Formula; Space group; System; Theory; Volume [Å3/atom]
monoclinic ZrSnSSe₃; Cm, no. 8; (100) in-plane biaxial strain of +0.8%; HSE06+D3(BJ); 24
orthorhombic La₃Pd₄Ag₄; Immm, no. 71; -; SevenNet-0 (machine-learned potential); 22